Within r2SCAN+D3(BJ)-ATM+SOC, Ta5W3 (Im-3m) is found to have a calculated band gap of 0.00 eV. the (001) CdAs2 surface (P2_1/c, no. 14) (8.2 Å film) was studied in PBEsol (remark: doubtful: the cells may differ in a second way, such as a distortion that only some of them made, so their differences needn't come from the stated change), where its calculated band gap equals 0.44 eV. Measurements on bulk CdAs2 (tetragonal, I4122) find a band gap of 1.0 eV. Within HSE06, the (010) Ba2SrS3 surface (Immm, no. 71) (9.3 Å film) is found to have an ionization energy of 4.89 eV. the (010) HgGa2Se2 surface (C2/m, no. 12) (9.3 Å film) was studied in r2SCAN, where its ionization energy equals 5.19 eV.